| Formula | Space group | Case | Method | V/N [Å^3/atom] |
|---|---|---|---|---|
| ZrTa2SnSe8 | P2/m, #10 | under uniaxial strain of -1% in the [010] direction | SCAN+rVV10 | 24 |
| LaGaWO6 | P312, #149 | - | HSE06 | 13 |